Within PBEsol+DMFT, trigonal CoRu₂ (P3̄m1, trigonal) is found to have a largest screened d-shell local moment in the paramagnetic phase of 0.566 Bohr magnetons and a highest instantaneous on-site magnetic moment of the d electrons of 1.615 Bohr magnetons.
Within PBEsol+DMFT, a neutral Mn vacancy defect (Vac_{Mn}) (site 3 of 3) in monoclinic Mn₃TeO₈ (P2, monoclinic) (24-site supercell) is found to have a largest screened d-shell local moment in the paramagnetic phase of 2.982 Bohr magnetons and a highest instantaneous on-site magnetic moment of the d electrons of 3.168 Bohr magnetons.
Within PBEsol+DMFT, a neutral I interstitial in NaNiO6I (P312) (27-atom cell) is found to have a largest screened d-shell local moment in the paramagnetic phase of 1.639 Bohr magnetons and a highest instantaneous on-site magnetic moment of the d electrons of 1.746 Bohr magnetons.
A neutral Fe vacancy in Mg2FeO4 (I41/amd) (28-atom cell) was studied in PBEsol+DMFT, where its largest screened d-shell local moment in the paramagnetic phase equals 4.495 Bohr magnetons and its highest instantaneous on-site magnetic moment of the d electrons equals 4.536 Bohr magnetons.
tetragonal AlCoFe₄ (P4/mmm, tetragonal) was studied in PBEsol+DMFT, where its largest screened d-shell local moment in the paramagnetic phase equals 2.315 Bohr magnetons and its highest instantaneous on-site magnetic moment of the d electrons equals 2.629 Bohr magnetons.
Within PBEsol+DMFT, tetragonal RhTi₂ (I4/mmm, tetragonal) is found to have a largest screened d-shell local moment in the paramagnetic phase of 0.050 Bohr magnetons, a highest instantaneous on-site magnetic moment of the d electrons of 1.624 Bohr magnetons and a quasiparticle mass enhancement of 1.149.
An Al dopant on a Ni site (Al_{Ni}) (next to 9 Ni and 3 Pd) in rhombohedral Ni₄PdPt₂ (R3m, rhombohedral) (25% Al-doped) was studied in PBEsol+DMFT, where its largest screened d-shell local moment in the paramagnetic phase equals 0.507 Bohr magnetons and its highest instantaneous on-site magnetic moment of the d electrons equals 1.059 Bohr magnetons.
A Si dopant on a Ga site (Si_{Ga}) in monoclinic Ga₂MnSrGe (P2/m, monoclinic) (1 of 12 replaced) was studied in PBEsol+DMFT (remark: doubtful: the result may owe much to the strain of another method's geometry), where its largest screened d-shell local moment in the paramagnetic phase equals 1.460 Bohr magnetons and its highest instantaneous on-site magnetic moment of the d electrons equals 2.337 Bohr magnetons.
Within PBEsol+DMFT, a (0 0 1) slab of monoclinic V₂Ti₂C₃ (C2/m, monoclinic) (film 4.9 angstroms in thickness) is found to have a largest screened d-shell local moment in the paramagnetic phase of 0.311 Bohr magnetons, a highest instantaneous on-site magnetic moment of the d electrons of 1.798 Bohr magnetons and a quasiparticle mass enhancement of 1.211.
Within PBEsol+DMFT, Si substituting for As in HfCo4As2 (P42/mnm) (1 in 8) is found to have a largest screened d-shell local moment in the paramagnetic phase of 0.402 Bohr magnetons and a highest instantaneous on-site magnetic moment of the d electrons of 1.468 Bohr magnetons.
Within PBEsol+DMFT, a (1 0 0) slab of monoclinic CoRh₂Se₆ (C2/m, monoclinic) (film 9.1 angstroms in thickness) is found to have a largest screened d-shell local moment in the paramagnetic phase of 0.311 Bohr magnetons, a highest instantaneous on-site magnetic moment of the d electrons of 1.440 Bohr magnetons and a quasiparticle mass enhancement of 1.289.
Within PBEsol+DMFT, rutile-type RuO₂ is found to have a largest screened d-shell local moment in the paramagnetic phase of 0.675 Bohr magnetons and a highest instantaneous on-site magnetic moment of the d electrons of 1.669 Bohr magnetons.
A Si dopant on a Ga site (Si_{Ga}) (11-fold site) in tetragonal Ga₅IrTi (P4/mmm, tetragonal) (20% Si-doped) was studied in PBEsol+DMFT, where its largest screened d-shell local moment in the paramagnetic phase equals 0.219 Bohr magnetons and its highest instantaneous on-site magnetic moment of the d electrons equals 1.654 Bohr magnetons.
Within PBEsol+DMFT, V substituting for Ti in tetragonal PbTiO3 (P4mm) (25% V) is found to have a largest screened d-shell local moment in the paramagnetic phase of 0.989 Bohr magnetons and a highest instantaneous on-site magnetic moment of the d electrons of 1.592 Bohr magnetons.
Cu2FeSnS4 (P-42m) was studied in PBEsol+DMFT, where its largest screened d-shell local moment in the paramagnetic phase equals 3.107 Bohr magnetons and its highest instantaneous on-site magnetic moment of the d electrons equals 3.206 Bohr magnetons.
rhombohedral Ti₂MgC (R3m, rhombohedral) was studied in PBEsol+DMFT, where its largest screened d-shell local moment in the paramagnetic phase equals 0.120 Bohr magnetons, its highest instantaneous on-site magnetic moment of the d electrons equals 1.592 Bohr magnetons and its quasiparticle mass enhancement equals 1.119.
Within PBEsol+DMFT, a Mn dopant on a Ga site (Mn_{Ga}) in 2H-GaS (1 of 16 replaced) is found to have a largest screened d-shell local moment in the paramagnetic phase of 4.414 Bohr magnetons and a highest instantaneous on-site magnetic moment of the d electrons of 4.488 Bohr magnetons.
Within PBEsol+DMFT, tetragonal NbTa₂Hf₂C₅ (I4/mmm, tetragonal) is found to have a largest screened d-shell local moment in the paramagnetic phase of 0.061 Bohr magnetons, a highest instantaneous on-site magnetic moment of the d electrons of 1.651 Bohr magnetons and a quasiparticle mass enhancement of 1.016.
Within PBEsol+DMFT, an Ag dopant on a Pt site (Ag_{Pt}) in hexagonal PtMnGe (P6̄m2, hexagonal) (1 of 12 replaced) is found to have a largest screened d-shell local moment in the paramagnetic phase of 3.755 Bohr magnetons and a highest instantaneous on-site magnetic moment of the d electrons of 3.873 Bohr magnetons.
orthorhombic Au₅Mo (Amm2, orthorhombic) was studied in PBEsol+DMFT, where its largest screened d-shell local moment in the paramagnetic phase equals 1.147 Bohr magnetons, its highest instantaneous on-site magnetic moment of the d electrons equals 2.194 Bohr magnetons and its quasiparticle mass enhancement equals 1.995.
An Ir dopant on a Ru site (Ir_{Ru}) in orthorhombic RuY₃O₇ (C222₁, orthorhombic) (1 of 4 replaced) was studied in PBEsol+DMFT (remark: not the ground state), where its largest screened d-shell local moment in the paramagnetic phase equals 2.399 Bohr magnetons and its highest instantaneous on-site magnetic moment of the d electrons equals 2.709 Bohr magnetons.
A (1 0 0) slab of monoclinic FeSnMgF₆ (C2, monoclinic) (film 7.9 angstroms in thickness) was studied in PBEsol+DMFT, where its largest screened d-shell local moment in the paramagnetic phase equals 3.919 Bohr magnetons and its highest instantaneous on-site magnetic moment of the d electrons equals 3.929 Bohr magnetons.
A (112̄0) slab of trigonal Cr₂SbTe₆ (P3̄1m, trigonal) (film 3.5 angstroms in thickness) was studied in PBEsol+DMFT (remark: not the ground state), where its largest screened d-shell local moment in the paramagnetic phase equals 4.106 Bohr magnetons and its highest instantaneous on-site magnetic moment of the d electrons equals 4.207 Bohr magnetons.
Within PBEsol+DMFT, a neutral O interstitial defect (Oᵢ) in tetragonal Sn₂Pd₉Fe (P4/mmm, tetragonal) (24-site supercell) is found to have a largest screened d-shell local moment in the paramagnetic phase of 2.908 Bohr magnetons and a highest instantaneous on-site magnetic moment of the d electrons of 3.009 Bohr magnetons.
A neutral Ni vacancy defect (Vac_{Ni}) in hexagonal CuNi (P6₃/mmc, hexagonal) (36-site supercell) was studied in PBEsol+DMFT, where its largest screened d-shell local moment in the paramagnetic phase equals 0.304 Bohr magnetons and its highest instantaneous on-site magnetic moment of the d electrons equals 1.008 Bohr magnetons.
Within PBEsol+DMFT, hexagonal Mn₆BSi₂ (P6̄2m, hexagonal) is found to have a largest screened d-shell local moment in the paramagnetic phase of 2.506 Bohr magnetons and a highest instantaneous on-site magnetic moment of the d electrons of 2.944 Bohr magnetons.
Within PBEsol+DMFT, CaYNi2As2 (P-3m1) is found to have a largest screened d-shell local moment in the paramagnetic phase of 0.065 Bohr magnetons and a highest instantaneous on-site magnetic moment of the d electrons of 0.944 Bohr magnetons.
A Ga dopant on a Ge site (Ga_{Ge}) in tetragonal FeRuSrGe₂ (I4̄m2, tetragonal) (25% Ga-doped) was studied in PBEsol+DMFT, where its largest screened d-shell local moment in the paramagnetic phase equals 1.641 Bohr magnetons and its highest instantaneous on-site magnetic moment of the d electrons equals 2.232 Bohr magnetons.
Within PBEsol+DMFT, Ca substituting for Cu (site 2 of 3) in Cu2C3S3 (P-1) (1 in 8) is found to have a largest screened d-shell local moment in the paramagnetic phase of 0.033 Bohr magnetons and a highest instantaneous on-site magnetic moment of the d electrons of 0.408 Bohr magnetons.
rhombohedral CrCsSe₂ (R3̄m, rhombohedral) was studied in PBEsol+DMFT, where its largest screened d-shell local moment in the paramagnetic phase equals 3.286 Bohr magnetons and its highest instantaneous on-site magnetic moment of the d electrons equals 3.477 Bohr magnetons.
Within PBEsol+DMFT, Se substituting for O (4-fold site) in IrNi2AgO6 (R3) (1 in 24) is found to have a largest screened d-shell local moment in the paramagnetic phase of 1.674 Bohr magnetons and a highest instantaneous on-site magnetic moment of the d electrons of 1.835 Bohr magnetons.
A neutral Cr vacancy defect (Vac_{Cr}) in tetragonal Ir₆CrTi (P4/mmm, tetragonal) (32-site supercell) was studied in PBEsol+DMFT, where its largest screened d-shell local moment in the paramagnetic phase equals 0.434 Bohr magnetons and its highest instantaneous on-site magnetic moment of the d electrons equals 2.121 Bohr magnetons.